Simulation summary

We ran r²SCAN on L10 CoNi in P4/mmm and found that its vibrational free energy F$_{vib}$ at T = 50 K is 39 meV/atom, its vibrational free energy F$_{vib}$ at T = 100 K is 37 meV/atom, its vibrational free energy F$_{vib}$ at T = 200 K is 25 meV/atom, its vibrational free energy F$_{vib}$ at T = 298 K is 2 meV/atom, its vibrational free energy F$_{vib}$ at T = 600 K is -111 meV/atom and its vibrational free energy F$_{vib}$ at T = 1000 K is -318 meV/atom.
When Li$_2$CeBr$_6$ in P$\bar{3}$1m is calculated with r²SCAN+rVV10, the vibrational free energy F$_{vib}$ at T = 50 K is 22 meV/atom, the vibrational free energy F$_{vib}$ at T = 100 K is 15 meV/atom, the vibrational free energy F$_{vib}$ at T = 200 K is -12 meV/atom, the vibrational free energy F$_{vib}$ at T = 298 K is -51 meV/atom, the vibrational free energy F$_{vib}$ at T = 600 K is -213 meV/atom and the vibrational free energy F$_{vib}$ at T = 1000 K is -489 meV/atom.
When Ca3Mn2O7 in Cmc21 is calculated with r²SCAN+U, the vibrational free energy F$_{vib}$ at T = 50 K is 66 meV/atom, the vibrational free energy F$_{vib}$ at T = 100 K is 65 meV/atom, the vibrational free energy F$_{vib}$ at T = 200 K is 58 meV/atom, the vibrational free energy F$_{vib}$ at T = 298 K is 43 meV/atom, the vibrational free energy F$_{vib}$ at T = 600 K is -39 meV/atom and the vibrational free energy F$_{vib}$ at T = 1000 K is -203 meV/atom.
When tetragonal LiIO$_3$ is calculated with r²SCAN, the vibrational free energy F$_{vib}$ at T = 50 K is 67 meV/atom, the vibrational free energy F$_{vib}$ at T = 100 K is 64 meV/atom, the vibrational free energy F$_{vib}$ at T = 200 K is 52 meV/atom, the vibrational free energy F$_{vib}$ at T = 298 K is 32 meV/atom, the vibrational free energy F$_{vib}$ at T = 600 K is -64 meV/atom and the vibrational free energy F$_{vib}$ at T = 1000 K is -247 meV/atom.
When Zn$_2$PdO$_4$ in Imma is calculated with r²SCAN, the vibrational free energy F$_{vib}$ at T = 50 K is 66 meV/atom, the vibrational free energy F$_{vib}$ at T = 100 K is 64 meV/atom, the vibrational free energy F$_{vib}$ at T = 200 K is 56 meV/atom, the vibrational free energy F$_{vib}$ at T = 298 K is 40 meV/atom, the vibrational free energy F$_{vib}$ at T = 600 K is -45 meV/atom and the vibrational free energy F$_{vib}$ at T = 1000 K is -214 meV/atom.
We ran r²SCAN on PrY$_3$S$_6$ in P2$_1$/m and found that its vibrational free energy F$_{vib}$ at T = 50 K is 35 meV/atom, its vibrational free energy F$_{vib}$ at T = 100 K is 33 meV/atom, its vibrational free energy F$_{vib}$ at T = 200 K is 16 meV/atom, its vibrational free energy F$_{vib}$ at T = 298 K is -10 meV/atom, its vibrational free energy F$_{vib}$ at T = 600 K is -134 meV/atom and its vibrational free energy F$_{vib}$ at T = 1000 K is -356 meV/atom.
We ran r²SCAN on Lu$_2$Cu$_2$O$_5$ in Pna2$_1$ and found that its vibrational free energy F$_{vib}$ at T = 50 K is 57 meV/atom, its vibrational free energy F$_{vib}$ at T = 100 K is 55 meV/atom, its vibrational free energy F$_{vib}$ at T = 200 K is 44 meV/atom, its vibrational free energy F$_{vib}$ at T = 298 K is 25 meV/atom, its vibrational free energy F$_{vib}$ at T = 600 K is -72 meV/atom and its vibrational free energy F$_{vib}$ at T = 1000 K is -257 meV/atom.
We ran r²SCAN on 4H hexagonal Ag and found that its vibrational free energy F$_{vib}$ at T = 50 K is 19 meV/atom, its vibrational free energy F$_{vib}$ at T = 100 K is 12 meV/atom, its vibrational free energy F$_{vib}$ at T = 200 K is -16 meV/atom, its vibrational free energy F$_{vib}$ at T = 298 K is -55 meV/atom, its vibrational free energy F$_{vib}$ at T = 600 K is -221 meV/atom and its vibrational free energy F$_{vib}$ at T = 1000 K is -501 meV/atom.
We ran r²SCAN on Tl$_2$Ni$_3$Se$_4$ in Fmmm and found that its vibrational free energy F$_{vib}$ at T = 50 K is 23 meV/atom, its vibrational free energy F$_{vib}$ at T = 100 K is 15 meV/atom, its vibrational free energy F$_{vib}$ at T = 200 K is -15 meV/atom, its vibrational free energy F$_{vib}$ at T = 298 K is -55 meV/atom, its vibrational free energy F$_{vib}$ at T = 600 K is -222 meV/atom and its vibrational free energy F$_{vib}$ at T = 1000 K is -504 meV/atom.
When AgPtTeO$_6$ in C2/c is calculated with r²SCAN, the vibrational free energy F$_{vib}$ at T = 50 K is 69 meV/atom, the vibrational free energy F$_{vib}$ at T = 100 K is 67 meV/atom, the vibrational free energy F$_{vib}$ at T = 200 K is 57 meV/atom, the vibrational free energy F$_{vib}$ at T = 298 K is 41 meV/atom, the vibrational free energy F$_{vib}$ at T = 600 K is -45 meV/atom and the vibrational free energy F$_{vib}$ at T = 1000 K is -214 meV/atom.
We ran r²SCAN+U on CrSnF4 in C2/c and found that its vibrational free energy F$_{vib}$ at T = 50 K is 43 meV/atom, its vibrational free energy F$_{vib}$ at T = 100 K is 40 meV/atom, its vibrational free energy F$_{vib}$ at T = 200 K is 24 meV/atom, its vibrational free energy F$_{vib}$ at T = 298 K is -1 meV/atom, its vibrational free energy F$_{vib}$ at T = 600 K is -118 meV/atom and its vibrational free energy F$_{vib}$ at T = 1000 K is -332 meV/atom.
When SrNi$_2$Si in Pmmn is calculated with r²SCAN, the vibrational free energy F$_{vib}$ at T = 50 K is 36 meV/atom, the vibrational free energy F$_{vib}$ at T = 100 K is 33 meV/atom, the vibrational free energy F$_{vib}$ at T = 200 K is 16 meV/atom, the vibrational free energy F$_{vib}$ at T = 298 K is -12 meV/atom, the vibrational free energy F$_{vib}$ at T = 600 K is -137 meV/atom and the vibrational free energy F$_{vib}$ at T = 1000 K is -363 meV/atom.
When CoNb2O6 in Pbcn is calculated with r²SCAN+U, the vibrational free energy F$_{vib}$ at T = 50 K is 69 meV/atom, the vibrational free energy F$_{vib}$ at T = 100 K is 68 meV/atom, the vibrational free energy F$_{vib}$ at T = 200 K is 60 meV/atom, the vibrational free energy F$_{vib}$ at T = 298 K is 45 meV/atom, the vibrational free energy F$_{vib}$ at T = 600 K is -37 meV/atom and the vibrational free energy F$_{vib}$ at T = 1000 K is -200 meV/atom.
We ran r²SCAN on olivine-type Na$_2$ZnCl$_4$ and found that its vibrational free energy F$_{vib}$ at T = 50 K is 28 meV/atom, its vibrational free energy F$_{vib}$ at T = 100 K is 23 meV/atom, its vibrational free energy F$_{vib}$ at T = 200 K is 0.0 meV/atom, its vibrational free energy F$_{vib}$ at T = 298 K is -33 meV/atom, its vibrational free energy F$_{vib}$ at T = 600 K is -178 meV/atom and its vibrational free energy F$_{vib}$ at T = 1000 K is -430 meV/atom.
We ran r²SCAN on Tb$_2$Cu(SO$_4$)$_2$(TeO$_3$)$_2$ in P$\bar{1}$ and found that its vibrational free energy F$_{vib}$ at T = 50 K is 79 meV/atom, its vibrational free energy F$_{vib}$ at T = 100 K is 77 meV/atom, its vibrational free energy F$_{vib}$ at T = 200 K is 66 meV/atom, its vibrational free energy F$_{vib}$ at T = 298 K is 49 meV/atom, its vibrational free energy F$_{vib}$ at T = 600 K is -37 meV/atom and its vibrational free energy F$_{vib}$ at T = 1000 K is -205 meV/atom.
When CuCrSbO$_6$ in P4$_2$nm is calculated with r²SCAN+U, the vibrational free energy F$_{vib}$ at T = 50 K is 73 meV/atom, the vibrational free energy F$_{vib}$ at T = 100 K is 73 meV/atom, the vibrational free energy F$_{vib}$ at T = 200 K is 66 meV/atom, the vibrational free energy F$_{vib}$ at T = 298 K is 53 meV/atom, the vibrational free energy F$_{vib}$ at T = 600 K is -22 meV/atom and the vibrational free energy F$_{vib}$ at T = 1000 K is -176 meV/atom.
We ran r²SCAN on CuZr$_2$S$_4$ in Fd$\bar{3}$m and found that its vibrational free energy F$_{vib}$ at T = 50 K is 39 meV/atom, its vibrational free energy F$_{vib}$ at T = 100 K is 36 meV/atom, its vibrational free energy F$_{vib}$ at T = 200 K is 21 meV/atom, its vibrational free energy F$_{vib}$ at T = 298 K is -5 meV/atom, its vibrational free energy F$_{vib}$ at T = 600 K is -124 meV/atom and its vibrational free energy F$_{vib}$ at T = 1000 K is -341 meV/atom.
We ran r²SCAN+rVV10 on KTbGeS$_4$ in P2$_1$ and found that its vibrational free energy F$_{vib}$ at T = 50 K is 36 meV/atom, its vibrational free energy F$_{vib}$ at T = 100 K is 32 meV/atom, its vibrational free energy F$_{vib}$ at T = 200 K is 13 meV/atom, its vibrational free energy F$_{vib}$ at T = 298 K is -16 meV/atom, its vibrational free energy F$_{vib}$ at T = 600 K is -146 meV/atom and its vibrational free energy F$_{vib}$ at T = 1000 K is -378 meV/atom.
We ran r²SCAN+rVV10 on GeSe in R-3m and found that its vibrational free energy F$_{vib}$ at T = 50 K is 25 meV/atom, its vibrational free energy F$_{vib}$ at T = 100 K is 20 meV/atom, its vibrational free energy F$_{vib}$ at T = 200 K is -3 meV/atom, its vibrational free energy F$_{vib}$ at T = 298 K is -38 meV/atom, its vibrational free energy F$_{vib}$ at T = 600 K is -187 meV/atom and its vibrational free energy F$_{vib}$ at T = 1000 K is -445 meV/atom.
When Y$_4$Ti$_3$GeO$_{14}$ in R$\bar{3}$m is calculated with r²SCAN, the vibrational free energy F$_{vib}$ at T = 50 K is 66 meV/atom, the vibrational free energy F$_{vib}$ at T = 100 K is 65 meV/atom, the vibrational free energy F$_{vib}$ at T = 200 K is 56 meV/atom, the vibrational free energy F$_{vib}$ at T = 298 K is 39 meV/atom, the vibrational free energy F$_{vib}$ at T = 600 K is -47 meV/atom and the vibrational free energy F$_{vib}$ at T = 1000 K is -216 meV/atom.
When Ba$_2$CaCr$_2$O$_6$ in I4/mmm is calculated with r²SCAN+U, the vibrational free energy F$_{vib}$ at T = 50 K is 55 meV/atom, the vibrational free energy F$_{vib}$ at T = 100 K is 53 meV/atom, the vibrational free energy F$_{vib}$ at T = 200 K is 43 meV/atom, the vibrational free energy F$_{vib}$ at T = 298 K is 24 meV/atom, the vibrational free energy F$_{vib}$ at T = 600 K is -72 meV/atom and the vibrational free energy F$_{vib}$ at T = 1000 K is -257 meV/atom.
When PdGeTeS$_2$ in C2/m is calculated with r²SCAN+rVV10, the vibrational free energy F$_{vib}$ at T = 50 K is 35 meV/atom, the vibrational free energy F$_{vib}$ at T = 100 K is 31 meV/atom, the vibrational free energy F$_{vib}$ at T = 200 K is 12 meV/atom, the vibrational free energy F$_{vib}$ at T = 298 K is -18 meV/atom, the vibrational free energy F$_{vib}$ at T = 600 K is -149 meV/atom and the vibrational free energy F$_{vib}$ at T = 1000 K is -383 meV/atom.
When Pd$_3$P$_2$S$_8$ in P$\bar{3}$m1 is calculated with r²SCAN+rVV10, the vibrational free energy F$_{vib}$ at T = 50 K is 48 meV/atom, the vibrational free energy F$_{vib}$ at T = 100 K is 45 meV/atom, the vibrational free energy F$_{vib}$ at T = 200 K is 30 meV/atom, the vibrational free energy F$_{vib}$ at T = 298 K is 6 meV/atom, the vibrational free energy F$_{vib}$ at T = 600 K is -107 meV/atom and the vibrational free energy F$_{vib}$ at T = 1000 K is -314 meV/atom.
We ran r²SCAN+U on Ti7O13 in P-1 and found that its vibrational free energy F$_{vib}$ at T = 50 K is 71 meV/atom, its vibrational free energy F$_{vib}$ at T = 100 K is 70 meV/atom, its vibrational free energy F$_{vib}$ at T = 200 K is 64 meV/atom, its vibrational free energy F$_{vib}$ at T = 298 K is 51 meV/atom, its vibrational free energy F$_{vib}$ at T = 600 K is -25 meV/atom and its vibrational free energy F$_{vib}$ at T = 1000 K is -181 meV/atom.